With r2SCAN+rVV10, we obtain for a bilayer of WSiGeN4 (N-Si-N-W-N-Ge-N from the bottom) on WSi2N4 in AbBcBbA CaAbAaC stacking (site order bottom to top, uppercase = anion, coherently strained layers) (remark: not checked against measurements) a Γ-point valence band edge referenced to the upper vacuum level of -5.677 eV, a VBM weight on layer 1 from the bottom of 7 %, a VBM weight on layer 2 from the bottom of 93 %, a conduction band minimum at K relative to the top vacuum level of -3.788 eV, a proportion of the conduction-band-edge state localised in layer 1 from the bottom of 100 % and a proportion of the conduction-band-edge state localised in layer 2 from the bottom of 0.00 %.